Within HSE06 ΔSCF on r²SCAN geometries, an In atom (with a share of the trapped electrons; neighbours O at 2.14, 2.21, 2.33 and 2.42 Å; nearest metal Zn at 2.57 Å; 2.78 Å from the defect) at interstitial H (charge -1; as a hydroxyl; nearest metals Ga at 2.5 Å, Ga at 2.6 Å, Zn at 2.6 Å, In at 2.8 Å and Ga at 2.8 Å) in amorphous In-Ga-Zn oxide (In:Ga:Zn = 1:2:1) (remark: not checked against measurements; a learned potential made the glass; it may ionize in a larger cell; metals trap two of the electrons, and in HSE06 such forms are almost never as stable as charge +1; without the cell's charged background, about 0.2 eV higher per unit of positive charge) is found to have a core-electron binding energy shift ΔCEBE of In 3d from the In mean in the defect-free film of -0.99 eV.
An In atom (with a share of the trapped electrons; neighbours O at 2.13, 2.15, 2.16 and 2.44 Å; nearest metal Ga at 2.69 Å; 3.5 Å from the defect) at interstitial H (charge -1; as a hydroxyl; nearest metals Zn at 2.5 Å, In at 2.6 Å, In at 2.6 Å, Zn at 2.9 Å and Ga at 3.0 Å) in amorphous mixed oxide of indium, gallium and zinc in the atomic proportions 2:2:1 was studied in HSE06 ΔSCF on r²SCAN geometries (remark: not checked against measurements; a learned potential made the glass; metals trap two of the electrons, and in HSE06 such forms are almost never as stable as charge +1; includes a lasting rearrangement of the glass; without the cell's charged background, about 0.2 eV higher per unit of positive charge), where its core-electron binding energy shift ΔCEBE of In 3d from the In mean in the defect-free film equals -0.45 eV.
Within r²SCAN ΔSCF, an In atom (with a share of the trapped electrons; neighbours O at 2.12, 2.17 and 2.63 Å; nearest metal Zn at 2.73 Å; 2.98 Å from the defect) at interstitial H (charge -1; as a hydroxyl; nearest metals In at 2.5 Å, Zn at 2.5 Å, In at 2.8 Å, Ga at 2.9 Å and In at 3.0 Å) in amorphous InGaZnO4 with a low mass density of 4.75 g cm⁻³ (remark: not checked against measurements; a learned potential made the glass; metals trap two of the electrons, and in HSE06 such forms are almost never as stable as charge +1; without the cell's charged background, about 0.2 eV higher per unit of positive charge) is found to have a core-electron binding energy shift ΔCEBE of In 3d from the In mean in the defect-free film of -0.22 eV.
Within LAK ΔSCF on r²SCAN geometries, an In atom (with a share of the trapped electrons; neighbours O at 2.16, 2.17 and 2.25 Å; nearest metal In at 2.93 Å; 4.36 Å from the defect) at interstitial H (charge -1; as a hydroxyl; nearest metals Zn at 2.5 Å, In at 2.6 Å, In at 2.7 Å, Zn at 2.8 Å and In at 2.8 Å) in amorphous In-Zn oxide (In:Zn = 1:1) (remark: not checked against measurements; a learned potential made the glass; it may ionize in a larger cell; metals trap two of the electrons, and in HSE06 such forms are almost never as stable as charge +1; includes a lasting rearrangement of the glass; without the cell's charged background, about 0.2 eV higher per unit of positive charge) is found to have a core-electron binding energy shift ΔCEBE of In 3d from the In mean in the defect-free film of -0.47 eV.
Within HSE06 ΔSCF on r²SCAN geometries, an In atom (with a share of the trapped electrons; neighbours O at 2.11, 2.12 and 2.21 Å; nearest metal Zn at 2.66 Å; 4.05 Å from the defect) at interstitial H (charge -1; as a hydroxyl; nearest metals Zn at 2.5 Å, Zn at 2.6 Å, In at 2.6 Å, In at 2.8 Å and Ga at 2.8 Å) in amorphous mixed oxide of indium, gallium and zinc in the atomic proportions 2:1:1 (remark: not checked against measurements; a learned potential made the glass; metals trap two of the electrons, and in HSE06 such forms are almost never as stable as charge +1; includes a lasting rearrangement of the glass; without the cell's charged background, about 0.2 eV higher per unit of positive charge) is found to have a core-electron binding energy shift ΔCEBE of In 3d from the In mean in the defect-free film of -0.19 eV.
Within HSE06 ΔSCF on r²SCAN geometries, an In atom (with a share of the trapped electrons; neighbours O at 2.10, 2.11, 2.23 and 2.25 Å; nearest metal In at 2.88 Å; 2.35 Å from the defect) at an O vacancy holding one H (charge -1; as H on metal; the missing O was bonded to 3 In; nearest metals In at 1.9 Å, In at 2.2 Å, In at 2.4 Å, In at 2.5 Å and Ga at 3.6 Å) in amorphous mixed oxide of indium, gallium and zinc in the atomic proportions 5:1:6 (remark: not checked against measurements; a learned potential made the glass; it may ionize in a larger cell; metals trap two of the electrons, and in HSE06 such forms are almost never as stable as charge +1; includes a lasting rearrangement of the glass; without the cell's charged background, about 0.2 eV higher per unit of positive charge) is found to have a core-electron binding energy shift ΔCEBE of In 3d from the In mean in the defect-free film of -0.15 eV.
An In atom (neighbours O at 2.14, 2.16, 2.17 and 2.27 Å; H at 1.79 Å; nearest metal Ga at 2.98 Å; 1.79 Å from the defect) at an O vacancy holding two H (charge +2; as one H on metal and a hydroxyl; the missing O was bonded to 2 In and 1 Zn; nearest metals In at 1.9 Å, Zn at 2.3 Å, In at 2.6 Å, Ga at 2.9 Å and Ga at 3.3 Å) in amorphous mixed oxide of indium, gallium and zinc in the atomic proportions 3:2:1 was studied in r²SCAN ΔSCF (remark: not checked against measurements; a learned potential made the glass; without the cell's charged background, about 0.2 eV higher per unit of positive charge), where its core-electron binding energy shift ΔCEBE of In 3d from the In mean in the defect-free film equals 0.59 eV.
Within HSE06 ΔSCF on r²SCAN geometries, an In atom (neighbours O at 2.02, 2.06, 2.08 and 2.09 Å; nearest metal Ga at 3.24 Å) in amorphous mixed oxide of indium, gallium and zinc in the atomic proportions 4:1:1 (sample 4, generated by quenching, no defect introduced) (remark: not checked against measurements; a learned potential made the glass) is found to have a core-electron binding energy shift ΔCEBE of In 3d from the In mean in the defect-free film of 0.40 eV.
Within HSE06 ΔSCF on r²SCAN geometries, Au_In in bixbyite indium oxide [Ia-3] (charge 0, on the In site with 6 O at 2.13 to 2.23 Å, atom: In with 6 O at 2.05 to 2.25 Å, 3.9 Å from the defect) (remark: such values missed their lab check, which had only other elements) is found to have an In 3d BE shift referenced to the same crystallographic site in the pristine host of -0.21 eV and an In 3d core-level binding energy shift relative to the average over In sites in the perfect crystal of -0.19 eV.
An In atom (bonded to 5 O at 2.07 to 2.21 Å; 2.6 Å from the defect's centre; 4.5 Å into the amorphous InGaZnO4 from the interface) at an O vacancy (charge +2; 5.2 Å into the amorphous InGaZnO4 from the interface) in a stack of non-crystalline HfO2 layer over a non-crystalline InGaZnO4 underlayer was studied in PBEsol ΔSCF on HSE06 geometries (remark: atoms' shifts narrowly missed their lab check; one small model of the interface; includes a wider rearrangement of the stack; atoms move off their sites), where its EB(In 3d, with defect) − EB(In 3d, same atom without defect) equals 0.48 eV, its In 3d chemical shift due to initial-state effects, relative to the same atom in the defect-free system equals 0.53 eV and its final-state term of ΔEB(In 3d) relative to the same atom in the defect-free model equals -0.05 eV.
An In atom (bonded to 6 O at 2.08 to 2.42 Å; 3.3 Å from the defect's centre; 4.4 Å into the amorphous InGaZnO4 from the interface) at a Ga vacancy with added 2 H (charge -1; 2.0 Å into the amorphous InGaZnO4 from the interface) in a stack of non-crystalline Al2O3 layer over a non-crystalline InGaZnO4 underlayer was studied in PBEsol ΔSCF on HSE06 geometries (remark: atoms' shifts narrowly missed their lab check; one small model of the interface; includes a wider rearrangement of the stack; a lower structure may be missing), where its In 3d BE shift (reference: mean peak position inside the amorphous InGaZnO4, defect absent) equals -0.13 eV, its initial-state contribution to the In 3d core-level shift relative to the mean line position inside defect-free amorphous InGaZnO4 equals -0.13 eV and its final-state relaxation component of the indium 3d photoemission shift from the average line inside the amorphous InGaZnO4 before the defect is introduced equals 0.00 eV.
Within r²SCAN ΔSCF, a random atom in amorphous mixed oxide of indium, gallium and zinc in the atomic proportions 2:1:3 (pristine structure) (remark: not checked against measurements; a learned potential made the glass) is found to have a maximum ΔEB(In 3d) over 4 sites, referenced to the mean for In in the defect-free film of 0.31 eV, a 1σ spread of the In 3d core-level binding-energy shift over 4 sites of 0.25 eV, an O 1s XPS binding-energy shift from the element's mean in the defect-free film (16-site average) of 0.04 eV, a lowest O 1s core-level shift among 16 sites, relative to the mean O 1s binding energy of the defect-free film of -1.12 eV, a maximum ΔEB(O 1s) over 16 sites, referenced to the mean for O in the defect-free film of 0.74 eV and a 1σ spread of the O 1s core-level binding-energy shift over 16 sites of 0.46 eV.
An In atom (with a share of the trapped electrons; neighbours O at 2.24, 2.24, 2.26, 2.26 and 2.30 Å; nearest metal In at 3.07 Å; 1.87 Å from the defect) at an O vacancy (charge 0; the missing O was bonded to 3 In; nearest metals In at 1.3 Å, In at 1.9 Å, In at 2.6 Å, In at 3.6 Å and Zn at 3.8 Å) in amorphous In-Ga-Zn oxide (In:Ga:Zn = 3:1:2) was studied in HSE06 ΔSCF on r²SCAN geometries (remark: not checked against measurements; a learned potential made the glass), where its core-electron binding energy shift ΔCEBE of In 3d from the In mean in the defect-free film equals -0.26 eV.
An In atom (with a share of the trapped electrons; neighbours O at 2.14, 2.15 and 2.17 Å; nearest metal Zn at 2.63 Å; 1.3 Å from the defect) at an O vacancy (charge 0; the missing O was bonded to 1 In and 3 Zn; nearest metals In at 1.3 Å, Zn at 1.7 Å, Zn at 2.4 Å, Zn at 2.6 Å and Zn at 3.5 Å) in amorphous ternary oxide containing indium and zinc in a mole ratio of 1 to 2 was studied in r²SCAN ΔSCF (remark: not checked against measurements; a learned potential made the glass), where its core-electron binding energy shift ΔCEBE of In 3d from the In mean in the defect-free film equals 0.26 eV.
Within r²SCAN ΔSCF, an In atom (with a share of the trapped electrons; neighbours O at 2.17, 2.19 and 2.27 Å; nearest metal Zn at 2.76 Å; 1.35 Å from the defect) at an O vacancy (charge 0; the missing O was bonded to 2 In and 2 Zn; nearest metals In at 1.4 Å, Zn at 1.8 Å, Zn at 2.6 Å, In at 2.6 Å and Zn at 3.1 Å) in amorphous mixed oxide of indium, gallium and zinc in the atomic proportions 5:1:3 (remark: not checked against measurements; a learned potential made the glass) is found to have a core-electron binding energy shift ΔCEBE of In 3d from the In mean in the defect-free film of 0.07 eV.
Within r²SCAN ΔSCF, an In atom (neighbours O at 2.04, 2.07, 2.10, 2.16 and 2.27 Å; nearest metal In at 3.09 Å; 3.1 Å from the defect) at interstitial H (charge +1; as a hydroxyl; nearest metals Ga at 2.4 Å, In at 2.7 Å, Ga at 2.8 Å, In at 2.9 Å and In at 3.1 Å) in amorphous In-Ga oxide (In:Ga = 1:1) (remark: not checked against measurements; a learned potential made the glass; includes a lasting rearrangement of the glass; without the cell's charged background, about 0.2 eV higher per unit of positive charge) is found to have a core-electron binding energy shift ΔCEBE of In 3d from the In mean in the defect-free film of 0.53 eV.